{"compound": "Ti2Cu7", "space_group": "C2/m, No. 12", "method": "MACE-MPA-0 (machine-learned potential)", "shear modulus (Hill average) [GPa]": 48.94, "Young's modulus (Hill average) [GPa]": 131.1, "Poisson's ratio (Hill average)": 0.340, "longitudinal speed of sound in a polycrystal [km/s]": 5.159, "transverse speed of sound in a polycrystal [km/s]": 2.543, "elastic Debye temperature [K]": 359.9}
{"compound": "MgHgS2", "space_group": "Pmc21, No. 26", "method": "SevenNet-l3i5 (machine-learned potential)", "shear modulus (Hill average) [GPa]": 15.67, "Young's modulus (Hill average) [GPa]": 42.30, "Poisson's ratio (Hill average)": 0.349, "longitudinal speed of sound in a polycrystal [km/s]": 3.760, "transverse speed of sound in a polycrystal [km/s]": 1.809, "elastic Debye temperature [K]": 206.9}